Q: What does HSE06+BSE give for CsZnTlF4 [I4mm, No. 107]?
A: The E_b (lowest direct exciton) is 1.149 eV, the first bright exciton energy E_X is 4.624 eV and the refractive index at λ = 589 nm from the Bethe–Salpeter equation is 1.783.

Task: estimate the HSE06 result for Sr2AuBi [Fm-3m, No. 225] (constrained to the Sr2AuSb lattice).
Answer: calculated minimum direct energy gap 0.683 eV

Task: estimate the HSE06 result for Sr4BiAs [Cmcm].
Answer: cell volume per atom 36 A^3/atom

Q: What does PET-MAD-S 1.6 (machine-learned potential) give for Ga2Al5P4Bi3 [R3m, No. 160]?
A: The Hill shear modulus is 32.07 GPa, the E_VRH is 81.55 GPa, the elastic stiffness constant C11 is 103.0 GPa, the elastic stiffness constant C12 is 35.45 GPa, the elastic stiffness constant C13 is 34.10 GPa and the elastic stiffness constant C33 is 123.3 GPa.

Q: What does MACE-MPA-0 (machine-learned potential) give for NbV2SiC4 [P3m1] (remark: without LO-TO splitting)?
A: The highest-frequency Γ mode without LO–TO splitting is 655 cm⁻¹.

Q: What does r2SCAN+D3(BJ) give for Cs2NaAlCl6 [Fm-3m, No. 225]?
A: The calculated minimum direct energy gap is 4.908 eV.

Task: estimate the PET-MAD-S 1.6 (machine-learned potential) result for VNbSiGe [Pmm2, No. 25].
Answer: E_f -0.2 eV atom⁻¹

Q: What does PBEsol give for CaMgTl2BrCl5 [P1, No. 1]?
A: The zero-frequency electronic refractive index (directional average) is 1.953.

Q: What does PBEsol give for Ti2Co [I4/mcm]?
A: The E_f is -0.3 eV atom⁻¹.

Q: What does MACE-MPA-0 (machine-learned potential) give for MgSc2In [Pmmm, No. 47] (remark: without LO-TO splitting)?
A: The highest-frequency Γ mode without LO–TO splitting is 233 cm⁻¹.

Task: estimate the rVV10 result for HfZr3F8 [R3m].
Answer: elastic stiffness constant C13 21.21 GPa, elastic stiffness constant C33 45.35 GPa, elastic stiffness constant C44 15.43 GPa and isotropic Poisson ratio (VRH) 0.221

Q: What does r2SCAN+rVV10 give for ZrAg2In4 [P4/mmm, No. 123]?
A: The E_f is -0.2 eV atom⁻¹.

Q: What does r2SCAN+D3(BJ) give for CaMgBiCl [R-3m, No. 166]?
A: The electron effective mass is 0.35 m_e.

Q: What does r2SCAN+D3(BJ) give for AlZn3 [Pm-3m, No. 221] (constrained to the AlPd3 lattice)?
A: The electronic density of states near the Fermi level (within about 0.2 eV) is 0.278 states/eV per atom and the avg. Fermi velocity v_F is 13.85 10⁵ m/s.

Q: What does PET-OMat-S (machine-learned potential) give for SrCr2Sb2 [P-3m1] (remark: without LO-TO splitting)?
A: The highest-frequency Γ mode without LO–TO splitting is 182 cm⁻¹.

Q: What does LDA give for Sr2IrGe [R3m, No. 160]?
A: The cell volume per atom is 31 A^3/atom.